Calculated properties

| Compound | Case | Theory | Remark | E_fin relative to the neutral passivated site and a separate hole at the Si0.75Ge0.25 VBM [eV] |
|---|---|---|---|---|
| a Si dangling bond (backed by three Si) near the interface of SiO2 on Si0.75Ge0.25(001) strained to Si | 0.8 Å into the Si0.75Ge0.25 from interface 2, total charge +1, reaction: Si-H → H in one of that atom's back bonds | HSE | one path at one site in one model; the products have a lower arrangement; this method missed its lab check | 1.67 |